aluminum (Al) in No. 225 by DFT-r2SCAN => density of states within about 0.2 eV of the Fermi level 0.348 states/eV per atom, mean Fermi velocity 15.40 10⁵ m/s, shear modulus (Hill average) 45.71 GPa, Young's modulus (Hill average) 117.8 GPa, elastic constant C11 146.1 GPa, elastic constant C12 66.48 GPa; vs lab value: shear modulus = 26 GPa (bulk), Young's modulus = 69 GPa (293 K), C11 = 108 GPa (fcc), C12 = 62.2 GPa (cubic, single crystal)
SiIn in F-43m by DFT (LDA) => density of states within about 0.2 eV of the Fermi level 0.648 states/eV per atom, mean Fermi velocity 7.195 10⁵ m/s, energy relative to the I-4m2 structure 122.8 meV/atom
PtTe in No. 166 by r2SCAN+D3(BJ) => density of states within about 0.2 eV of the Fermi level 0.440 states/eV per atom, mean Fermi velocity 8.416 10⁵ m/s
NbWMoS6 in No. 8, (010) in-plane biaxial strain of +3% by r2SCAN+D3(BJ) => density of states within about 0.2 eV of the Fermi level 0.292 states/eV per atom, energy relative to the unstrained cell 12.71 meV/atom, mean in-plane stress, positive in tension 3.716 GPa
TiV2Si2C5 in No. 160, at the lattice parameters of TiMo2Si2C5 by optB86b-vdW => density of states within about 0.2 eV of the Fermi level 0.523 states/eV per atom, spin polarisation near the Fermi level 4.89 %, largest spin moment on one atom 0.117 μB
TaMoN2 in No. 44 by DFT-r2SCAN => density of states within about 0.2 eV of the Fermi level 0.341 states/eV per atom, mean Fermi velocity 5.029 10⁵ m/s
Li2Ca4HgCd in No. 166 by DFT-PBEsol => density of states within about 0.2 eV of the Fermi level 0.941 states/eV per atom
K in Im-3m by TPSS => density of states within about 0.2 eV of the Fermi level 0.740 states/eV per atom, mean Fermi velocity 8.270 10⁵ m/s
MoSnS4, nanosheet, at the lattice parameters of VSnS4 by DFT-PBE => density of states within about 0.2 eV of the Fermi level 0.397 states/eV per atom
TaIrCo2 in No. 123, under an applied pressure of 15 GPa by PBEsol+SOC => density of states within about 0.2 eV of the Fermi level 0.755 states/eV per atom, mean Fermi velocity 3.238 10⁵ m/s
TaMoTe4 in P-6m2 by DFT (LDA) => density of states within about 0.2 eV of the Fermi level 0.555 states/eV per atom
ZrSnSe4 in No. 10 by PBE+D3(BJ) => density of states within about 0.2 eV of the Fermi level 0.237 states/eV per atom